First-principles data

W2RuAl (I4/mmm, #139) was studied in r2SCAN meta-GGA, where its D_calc equals 13.85 g/cm³, its nearest-neighbor distance averaged over all atoms equals 2.610 Å, its unit cell dimension a equals 3.692 Å, its unit cell dimension c equals 8.724 Å and its mean distance d_avg of the 12 nearest atoms from the Al site equals 2.775 Å.
Within HSE06 hybrid DFT, Au2SiSe3 (Cc, #9) is found to have a D_calc of 7.043 g/cm³, a nearest-neighbor distance averaged over all atoms of 2.343 Å, a unit cell dimension a of 7.237 Å, a unit-cell edge length b of 12.86 Å, a unit cell dimension c of 6.709 Å and a conventional unit cell angle β of 95.44 degrees.
Within r2SCAN+D3(BJ), Pt3STe4Se (R3, #146) is found to have a D_calc of 9.657 g/cm³, a nearest-neighbor distance averaged over all atoms of 2.576 Å, a unit cell dimension a of 6.777 Å, a unit cell dimension c of 15.65 Å, a mean nearest-neighbour (NN) distance of selenium for a coordination number of 3 of 2.588 Å and a mean nearest-neighbour (NN) distance of tellurium for a coordination number of 3 of 2.664 Å.
Ta2SiC (P6_3/mmc, #194) was studied in DFT (PBEsol), where its D_calc equals 12.34 g/cm³, its nearest-neighbor distance averaged over all atoms equals 2.301 Å, its unit cell dimension a equals 3.186 Å, its unit cell dimension c equals 12.31 Å and its mean distance d_avg of the 12 nearest atoms from the Si site equals 2.912 Å.
Within rVV10, HfTiZr2S2Se6 (P1, #1) is found to have a D_calc of 5.367 g/cm³, a nearest-neighbor distance averaged over all atoms of 2.580 Å, a unit cell dimension a of 7.117 Å, a unit-cell edge length b of 7.151 Å, a unit cell dimension c of 7.457 Å and a mean nearest-neighbour (NN) distance of hafnium for a coordination number of 6 of 2.671 Å.
CsCl-type CaPd was studied in DFT (PBEsol), where its D_calc equals 5.817 g/cm³, its nearest-neighbor distance averaged over all atoms equals 3.006 Å, its unit cell dimension a equals 3.471 Å and its mean distance d_avg of the 8 nearest atoms from the Ca site equals 3.006 Å. In experiments on it, a = 3.518 Å (cP2).
Sr2BiNbO6 (C2/m, #12) was studied in HSE06 hybrid DFT, where its D_calc equals 6.482 g/cm³, its nearest-neighbor distance averaged over all atoms equals 2.123 Å, its unit cell dimension a equals 10.12 Å, its unit-cell edge length b equals 5.913 Å, its unit cell dimension c equals 5.949 Å and its conventional unit cell angle β equals 124.4 degrees.
RuAu (P-3m1) was studied in r2SCAN meta-GGA, where its D_calc equals 15.81 g/cm³, its nearest-neighbor distance averaged over all atoms equals 2.651 Å, its unit cell dimension a equals 2.779 Å, its unit cell dimension c equals 9.359 Å and its mean distance d_avg of the 12 nearest atoms from the Ru site equals 2.744 Å.
Ti2Cu3Ga (R-3m, #166) was studied in r2SCAN meta-GGA, where its D_calc equals 7.132 g/cm³, its nearest-neighbor distance averaged over all atoms equals 2.586 Å, its unit cell dimension a equals 4.899 Å, its unit cell dimension c equals 11.97 Å and its mean distance d_avg of the 16 nearest atoms from the Ti site equals 2.902 Å.
NbTaC2 (P4mm, #99) was studied in r2SCAN meta-GGA, where its D_calc equals 11.06 g/cm³, its nearest-neighbor distance averaged over all atoms equals 2.217 Å, its unit cell dimension a equals 3.161 Å, its unit cell dimension c equals 13.44 Å and its mean distance d_avg of the 6 nearest atoms from the Nb site equals 2.244 Å.
ZrTiS4 (P-1) was studied in r2SCAN meta-GGA, where its D_calc equals 3.835 g/cm³, its nearest-neighbor distance averaged over all atoms equals 2.456 Å, its unit cell dimension a equals 6.019 Å, its unit-cell edge length b equals 6.229 Å, its unit cell dimension c equals 6.265 Å and its mean nearest-neighbour (NN) distance of titanium for a coordination number of 7 equals 2.514 Å.
Ba2Te2Se3S (Fmm2, #42) was studied in r2SCAN meta-GGA, where its D_calc equals 5.337 g/cm³, its nearest-neighbor distance averaged over all atoms equals 2.898 Å, its unit cell dimension a equals 10.66 Å, its unit-cell edge length b equals 10.79 Å, its unit cell dimension c equals 8.645 Å and its mean nearest-neighbour (NN) distance of selenium for a coordination number of 2 equals 2.784 Å.